DFT results

hexagonal La2Ni3Si [P-6m2, no. 187]
functional: r2SCAN+SOC
electronic density of states near the Fermi level (within about 0.2 eV): 0.659 states/eV per atom

tetragonal AgO4ScSn [I-4, no. 82]
functional: DFT (r2SCAN)
formation enthalpy: -1.89 eV/atom

rhombohedral C3TaVW [R3, no. 146]
functional: DFT (r2SCAN)
remark: doubtful
basal-plane ρ_e-ph at 300 K: 57.29 μΩ cm
phonon-limited electrical resistivity ρ_c at 300 K: 83.29 μΩ cm
electron-phonon coupling constant λ: 1.228
mean free path of electrons at 300 K: 1.427 nm

tetragonal AgAu5Cd2 [I4/mmm, no. 139]
functional: DFT-PBEsol
electronic density of states near the Fermi level (within about 0.4 eV): 0.299 states/eV per atom
largest normal-mode wavenumber at the simulation cell's Brillouin-zone center: 159.5 cm-1